Simulation summary

TiB2 in No. 191, Fe diffusion via vacancies, on Ti's site, paired with a vacancy of Ti; RPBE on r2SCAN geometries (remark: not checked against measurements; activation energies built on it missed their lab check); in-plane migration barrier, (001) plane: 4.97 eV; upper bound on the migration barrier for three-dimensional diffusion: 8.27 eV; peak energy of the highest impurity–vacancy exchange step, measured from the most strongly bound impurity–vacancy pair: 2.78 eV
ZrSi2 in Cmcm, Au migration by the vacancy mechanism, on Zr's site, paired with a vacancy of Zr, axes c < a < b; r2SCAN meta-GGA (remark: not checked against measurements; activation energies built on it missed their lab check); diffusion barrier along [100]: 3.50 eV; peak energy of the highest impurity–vacancy exchange step, measured from the most strongly bound impurity–vacancy pair: 3.50 eV
TaN in P-62m, Ni migration by the vacancy mechanism, on Ta's site, paired with a vacancy of Ta; r2SCAN meta-GGA (remark: not checked against measurements; activation energies built on it missed their lab check); diffusion barrier along [001]: 3.39 eV; upper-bound migration barrier for diffusion in the (001) plane: 3.68 eV; upper bound on the migration barrier for three-dimensional diffusion: 4.03 eV; peak energy of the highest impurity–vacancy exchange step, measured from the most strongly bound impurity–vacancy pair: 0.89 eV
RuSi in No. 221, Nb diffusion via vacancies, on Ru's site, paired with a vacancy of Ru; r2SCAN meta-GGA (remark: not checked against measurements; an upper bound; activation energies built on it missed their lab check); E_m (3D): 3.35 eV; peak energy of the highest impurity–vacancy exchange step, measured from the most strongly bound impurity–vacancy pair: 2.29 eV
MoC in No. 187, Na diffusion via vacancies, on Mo's site, paired with a vacancy of Mo; PBEsol on r2SCAN geometries (remark: not checked against measurements; activation energies built on it missed their lab check); in-plane migration barrier, (001) plane: 3.80 eV; upper bound on the migration barrier for three-dimensional diffusion: 4.23 eV; peak energy of the highest impurity–vacancy exchange step, measured from the most strongly bound impurity–vacancy pair: 1.66 eV
diffusion of the interstitial N along the coincidence interface of tetragonal WSi2(110) with Ti-terminated TiN(111), matched at 4:9 surface cells, rotated by 0.2°, TiN strained by 1.2% and 0.4%; DFT (PBEsol) (remark: the same calculation in r2SCAN missed its lab check; an idealized interface); diffusion barrier along [-111]: 2.05 eV; migration barrier in the plane, perpendicular to [-111]: 2.05 eV; lowest-direction migration energy relative to bulk: 1.20 eV; migration barrier in the easiest direction minus the bulk's, plus the segregation energy: -2.36 eV
diffusion of the pair of substitutional Zn and a vacancy on Ru sites along the Σ3 (112)[1-10] symmetric tilt grain boundary in CsCl-type RuAl; r2SCAN meta-GGA (remark: not checked against measurements; a path might leave an antisite behind); diffusion barrier along [11-1]: 3.15 eV; lowest-direction migration energy relative to bulk: 0.14 eV; migration barrier in the easiest direction minus the bulk's, plus the segregation energy: -0.51 eV
VN in No. 187, Nb_i diffusion; PBEsol on r2SCAN geometries (remark: not checked against measurements); in-plane migration barrier, (001) plane: 3.11 eV; upper bound on the migration barrier for three-dimensional diffusion: 3.28 eV; formation energy of the highest transition state for Nb migration, referenced to bulk Nb: 13.06 eV; E_int − E_min, with E_int for the true interstitial and E_min for the lowest-energy form, on a host site: 2.47 eV; diffusion barrier between interstitial sites, excluding paths that rest on a host atom's site: 2.37 eV
c-BAs, Ta_i diffusion, path: the lowest for long-range travel, charge +1; r2SCAN meta-GGA (remark: not checked against measurements); migration barrier: 3.06 eV; activation volume for migration (positive when the barrier increases with pressure): 4.3 Å^3; biaxial strain sensitivity of the activation energy for migration, (001) plane, tension positive, signed minimum over orientations: -182 meV/%; strain derivative of the migration barrier for biaxial strain in the (001) plane (tensile positive), maximum over orientations: 123 meV/%; lower limit over orientations of the slope of hopping barrier versus tensile strain, uniaxial loading along [110]: -144 meV/%; (∂E_m/∂ε)_max over orientations, uniaxial stress along [110], tension positive: 90 meV/%
Au in No. 225, Ag diffusion via vacancies, on Au's site, paired with a vacancy of Au; RPBE on r2SCAN geometries (remark: not checked against measurements); E_m (3D): 0.50 eV; peak energy of the highest impurity–vacancy exchange step, measured from the most strongly bound impurity–vacancy pair: 0.50 eV; E_b(solute–vacancy), with E_b > 0 for attraction: 0.00 eV
diffusion of the Si vacancy along the Σ9 (221)[1-10] symmetric tilt grain boundary in fluorite CoSi2; DFT (PBEsol) (remark: not checked against measurements); diffusion barrier along [1-10]: 1.53 eV; diffusion barrier along [11-4]: 1.94 eV; lowest-direction migration energy relative to bulk: -0.20 eV; migration barrier in the easiest direction minus the bulk's, plus the segregation energy: -1.65 eV
diffusion of the pair of substitutional Mn and a vacancy on Al sites along the Σ5 (310)[001] symmetric tilt grain boundary in CsCl-type IrAl; r2SCAN meta-GGA (remark: not checked against measurements; a path might leave an antisite behind); diffusion barrier along [1-30]: 4.50 eV; lowest-direction migration energy relative to bulk: -1.82 eV; migration barrier in the easiest direction minus the bulk's, plus the segregation energy: -1.42 eV